ωB97M-V/SMD//B3LYP-D4 predicts that F⁻ cleavage of Si-C in SiF3-CH2Cl(aq), a cluster model of a low-κ film as made or after plasma (explicit solvation by 3 further H2O, 1 mol dm⁻³ etchant, by an associative mechanism) (remark: this method missed its lab check; no saddle was found, so a constrained structure stands in for it) has an electronic energy ΔE of the first TS (formation of the silicon-fluorine bond) with the isolated reactants as zero of -27.0 kJ mol⁻¹.
ωB97M-V/SMD//B3LYP-D4 predicts that the cleavage of the B–O bond in the borosilicate glass model cluster BF2–OSi(OH)3 by aqueous F⁻ (explicit solvation by 3 further H2O, 1 mol dm⁻³ etchant, by an associative mechanism) (remark: this method missed its lab check; no saddle was found, so a constrained structure stands in for it) has an E_el(TS1) − E_el(separated reactants) for B–O bond formation with H transfer of -67.1 kJ mol⁻¹.